First-principles data

When a V_Si center in Si (elemental silicon) (charge +1, spin 1/2, about D2d symmetry, nucleus: Si with 4 Si at 2.35 to 2.41 Å, 3.95 Å from the atom with the most spin, mean of 4 alike) is calculated with HSE (remark: the ground state is unsure; may not be the lowest state of this charge; not fully relaxed; not the lowest state that a search found), the local spin population from Voronoi analysis is 0.004 electrons and the p-orbital spin population in the atom's PAW sphere is 0.002 electrons.